Q: What does HSE06 hybrid DFT give for P<sub>In</sub><sup>0</sup> (next to 1 P and 4 Sb) in ordered InP<sub>0.5</sub>Sb<sub>0.5</sub> (P-1) (supercell size: 36 atoms)?
A: The near-Fermi-level density of states (DOS, window half-width ≈ 0.4 eV) is 0.232 states/eV per atom.

Task: estimate the HSE06 hybrid DFT result for ZrTaSnTe<sub>6</sub> (zirconium tantalum tin telluride) (P1).
Answer: near-Fermi-level density of states (DOS, window half-width ≈ 0.4 eV) 0.326 states/eV per atom

Task: estimate the LAK result for Au<sub>Pd</sub> in potarite (PdHg) (P4/mmm) (25% Au substitution).
Answer: near-Fermi-level density of states (DOS, window half-width ≈ 0.4 eV) 0.324 states/eV per atom

Task: estimate the HSE06 hybrid DFT result for Hg substituting for Ga (site 2 of 3) in Ca2Zn3Ga4Si (C222) (1 in 12).
Answer: near-Fermi-level density of states (DOS, window half-width ≈ 0.4 eV) 0.218 states/eV per atom

Q: What does r2SCAN meta-GGA give for Ta<sub>3</sub>WRu<sub>2</sub> intermetallic (Imma)?
A: The near-Fermi-level density of states (DOS, window half-width ≈ 0.4 eV) is 0.680 states/eV per atom.

Q: What does BLYP give for a neutral Sc-on-Au antisite in Sc3Au2CuZn3 (P31m) (27-atom cell)?
A: The near-Fermi-level density of states (DOS, window half-width ≈ 0.4 eV) is 0.736 states/eV per atom.

Task: estimate the GGA-PBEsol result for HfTiSe<sub>3</sub>Te (P2<sub>1</sub>/m) (remark: doubtful: the average over energy may be far from the value at the Fermi level itself, and can even change the other way).
Answer: near-Fermi-level density of states (DOS, window half-width ≈ 0.4 eV) 0.373 states/eV per atom

Q: What does r2SCAN+SOC give for Sb<sub>Bi</sub> in Nb<sub>5</sub>Bi intermetallic (C2/m) (site fraction 1/4)?
A: The near-Fermi-level density of states (DOS, window half-width ≈ 0.4 eV) is 0.759 states/eV per atom.

Q: What does HSE06 hybrid DFT give for TaNbNi intermetallic (Fddd)?
A: The near-Fermi-level density of states (DOS, window half-width ≈ 0.4 eV) is 0.798 states/eV per atom.

Q: What does r2SCAN meta-GGA give for La<sub>Nb</sub> in Nb<sub>3</sub>Se<sub>4</sub> (niobium selenide) (P6<sub>3</sub>/m) (site fraction 1/12)?
A: The near-Fermi-level density of states (DOS, window half-width ≈ 0.4 eV) is 0.360 states/eV per atom.

Task: estimate the DFT-LDA result for CaTi2O4 (Cmcm).
Answer: near-Fermi-level density of states (DOS, window half-width ≈ 0.4 eV) 0.423 states/eV per atom

Q: What does WC give for Rh<sub>Pt</sub> (next to 3 Pt and 3 Te) in mitrofanovite Pt<sub>3</sub>Te<sub>4</sub> (R-3m) (16.7% Rh substitution)?
A: The near-Fermi-level density of states (DOS, window half-width ≈ 0.4 eV) is 0.401 states/eV per atom.

Task: estimate the r2SCAN meta-GGA result for TaWCr<sub>2</sub> intermetallic (P4/mmm).
Answer: near-Fermi-level density of states (DOS, window half-width ≈ 0.4 eV) 0.598 states/eV per atom

Q: What does DFT-LDA give for CoAlSi (P21/m)?
A: The near-Fermi-level density of states (DOS, window half-width ≈ 0.4 eV) is 0.452 states/eV per atom.

Task: estimate the mBEEF result for V<sub>Fe</sub><sup>0</sup> (next to 8 Fe) in Fe<sub>3</sub>Ir intermetallic (Fm-3m) (supercell size: 32 atoms).
Answer: near-Fermi-level density of states (DOS, window half-width ≈ 0.4 eV) 0.603 states/eV per atom, DOS spin polarization near E<sub>F</sub> -25.07 %, total magnetization of the cell 74.03 μ_B and highest spin magnetic moment among all atomic sites 3.109 μ_B

Task: estimate the optB88-vdW result for Si<sub>Ti</sub> in C15 TiCr<sub>2</sub> (site fraction 1/8).
Answer: near-Fermi-level density of states (DOS, window half-width ≈ 0.4 eV) 0.710 states/eV per atom